[DFT-PBEsol] β-Si3N4(0001) with 6.0 NH2 and 6.0 NH per nm², band of the N-H stretch of weakly hydrogen-bonded NH bonded to two Si (one mode per cell) at the reacting site after the step N-HfCl3* + N2H4 → N-HfCl2(NHNH2)* + HCl (earlier: HfCl4 binds at N-H and loses Cl as HCl), 1.5 nm² cell (remark: such values missed their lab check in r2SCAN+rVV10; the product may have lower forms): ω_harm = 3309 cm⁻¹
[PBEsol on HSE06 geometries] zinc-blende GaAs [F-43m], interstitial W, charge +2, spin 1, about C3v symmetry, nucleus: Ga with 4 As at 2.40 to 2.55 Å and 1 W at 2.56 Å, 2.56 Å from the atom with the most spin: N↑ − N↓ in the atom's Voronoi cell = 0.013 electrons
[DFT-PBEsol] low-cristobalite SiO₂(101) (single-silanol coverage: 4.9 nm⁻²), band of the bend of OH bonded to Si (mixed with the motion of the slab's own bonds; Si-O stretch of OH bonded to Si; 2 modes per cell) at the reacting site before the step O-HfCl3* + H2O → O-HfCl2(OH)* + HCl (earlier: HfCl4 binds at O-H and loses Cl as HCl), 1.6 nm² supercell (remark: such values missed their lab check in r2SCAN+rVV10; less sure, as it couples to atoms that were held): mean harmonic wavenumber weighted by IR intensity = 848 cm⁻¹
[DFT-HSE06] α-Al₂O₃ [R3̄c], complex of a C dopant on an Al site and a Ca dopant on an Al site, charge +1, spin 1/2, about C1 symmetry, nucleus: Al with 6 O at 1.83 to 1.97 Å, 1.83 Å from the atom with the most spin (remark: a lower, rearranged state exists): ²⁷Al quadrupolar coupling constant = -5.94 MHz, η_EFG = 0.41, N↑ − N↓ in the atom's Voronoi cell = -0.007 electrons, PAW-sphere s spin population of the atom = -0.003 electrons, local p-channel spin population (PAW-sphere projection) = -0.005 electrons, atomic d spin population ρd (PAW sphere) = -0.001 electrons
[PBEsol ΔSCF on r²SCAN+rVV10 geometries] HfO₂(1̄11) (monoclinic, clean surface), Zr atom (in Cl3Zr; bonded to 3 Cl, and to 2 O of the surface) of the adsorbed product of the step ZrCl4 → ZrCl3* + Cl*, coverage 0.76 × 10¹⁴ cm⁻² (remark: not checked against measurements; the product may have lower forms; less sure for a transition metal in a compound): ΔBE(Zr 3d5/2) vs. gas-phase ZrCl₄ (reference Zr bonded to 4 Cl) = -1.77 eV
[RPBE//rev-vdW-DF2] elementary step RuH₂(PF₃)₃* → RuH(PF₃)₃* + H* at the Al/Ru-terminated (110) surface of RuAl: activation energy (Ea) relative to the adsorbed reactant state = 0.03 eV
[rev-vdW-DF2] surface step Al(CH₃)₃(ads) → Al(CH₃)₂(ads) + CH₃(ads) on Al/Rh-terminated RhAl(110) with a preadsorbed F coverage of 11.9 nm⁻², 1.01 nm² surface supercell (remark: this method missed its lab check on clean surfaces' barriers; the layer has a lower arrangement that the search missed; the saddle has no imaginary mode on a rigid slab; the surface itself rearranges; counts from the reactant's rearranged layer; may include a further rebuilding of the surface; it binds differently on the clean surface; the clean surface's value is doubtful): TS energy shift, covered minus clean surface, gas-referenced = -0.39 eV
[HISS] 4H-CSi [P6₃mc], complex of a Cl dopant on a C site and interstitial H, C_h site, net magnetic moment 1 μB at q = +1 and 0 μB at q = 0, not the lowest-energy form but a metastable one at q = +1 (remark: such barriers missed their lab check, and real ones can be far lower): ΔEb for electron capture, q = +1 (classical, from potential energy curves along the configuration coordinate) = 0.13 eV, ΔEb for e⁻ capture (Marcus), initial charge state +1 = 0.03 eV
[DFT-PBEsol] Au [Fm-3m], Sn migration by the vacancy mechanism, path: the lowest for long-range travel, on Au's site, paired with a vacancy of Au: diffusion energy barrier = 0.70 eV
[BEEF-vdW on rescaled rev-vdW-DF2 geometries] one Nb atom replacing one Si atom 4.1 Å under the Si-terminated (101̄2) face of NbSi₂ (remark: the same calculation in rev-vdW-DF2 missed its lab check on pure metals): E_f(Nb_Si) with respect to solid Nb and Si = 1.86 eV
[r²SCAN+rVV10] otherwise hydrogen-terminated Si(110) surface, band of the symmetric Si-H stretch of SiH3 bonded to Ge (one mode per cell) at the reacting site after the step Si2H6(g) → SiH3* + SiH3* (at two bonded surface atoms (bare Si and bare Ge)), 1.3 nm² supercell (remark: the product may have lower forms): ω_harm = 2197 cm⁻¹, anharmonic wavenumber estimated from a Morse potential = 2121 cm⁻¹, ω_harm (D in place of H) = 1566 cm⁻¹
[r²SCAN ΔSCF] amorphous In-Zn oxide (In:Zn = 2:1), O atom (neighbours In at 2.06 Å (which has 5 O), In at 2.08 Å (5 O), In at 2.09 Å (4 O); 2.54 Å from the defect) at an O vacancy with one H 3.3 Å away (charge -1; as H on metal; the missing O was bonded to 3 In and 1 Zn; the metals nearest to the vacant site are In at 1.8 Å, In at 1.9 Å, In at 2.0 Å, In at 3.4 Å and In at 3.5 Å) (remark: not checked against measurements; a learned potential made the glass; metals trap two of the electrons, and in HSE06 such forms are almost never as stable as charge +1; without the cell's charged background, about 0.2 eV higher per unit of positive charge): O 1s XPS binding energy shift vs. the mean over O atoms in the defect-free film = -0.82 eV
[B2GP-PLYP-D3(BJ)//ωB97X-D3(BJ)] gas-phase ion-pair formation e⁻ + RuH(hfac)(CO)2 → RuH(hfac)(CO)⁻ + CO⁺ + e⁻, hfac: hexafluoroacetylacetonato (remark: not checked against measurements): thermodynamic threshold (T = 0 K) = 14.00 eV
[DFT-r2SCAN] amorphous In-Ga-O with In:Ga = 1:5, Ga atom (with a share of the trapped electrons; neighbours O at 1.88 and 1.92 Å; H at 1.84 Å; nearest metal In at 2.62 Å; 1.84 Å from the defect) at an O vacancy holding one H (charge -1; as H on metal; the missing O was bonded to 3 Ga; nearest metals Ga at 1.9 Å, Ga at 2.1 Å, Ga at 2.2 Å, Ga at 3.2 Å and Ga at 3.3 Å) (remark: such values missed their lab check; a learned potential made the glass; metals trap two of the electrons, and in HSE06 such forms are almost never as stable as charge +1; the sign means little, as η is near 1): ⁷¹Ga quadrupolar coupling constant C_Q = 24.0 MHz, quadrupolar asymmetry = 0.96
[r²SCAN+rVV10 on rev-vdW-DF2 geometries] bare AlN(10-10), ordered monolayer of the carboxylic acid C12H24O3 (R-COOH → RCOO* + H*, R = 11-hydroxyundecyl, H* on a surface anion) (remark: not checked against measurements; a small difference, which magnifies errors): reaction energy ΔEr per molecule inserted into the monolayer (from 2.59 to 3.24 molecules/nm², negative if downhill) = -5.8 eV, reaction energy ΔEr per molecule inserted into the monolayer (from 3.24 to 4.32 molecules/nm², negative if downhill) = -3.8 eV
[LAK on r²SCAN geometries] a-In–Ga–Zn–O with cation ratio In:Ga:Zn = 1:1:2, O atom (bonded to 1 Ga and 2 Zn; to 2 Ga and 1 Zn without the defect; 3.57 Å from the defect) at an O vacancy with one H 2.1 Å away (charge -1; as H on metal; the missing O was bonded to 2 Ga and 1 Zn; the metals nearest to the vacant site are Ga at 1.4 Å, Ga at 1.4 Å, Zn at 2.1 Å, In at 3.1 Å and Zn at 3.1 Å) (remark: such values missed their lab check; a learned potential made the glass; metals trap two of the electrons, and in HSE06 such forms are almost never as stable as charge +1; the sign means little, as η is near 1): ¹⁷O QCC (C_Q) = -4.19 MHz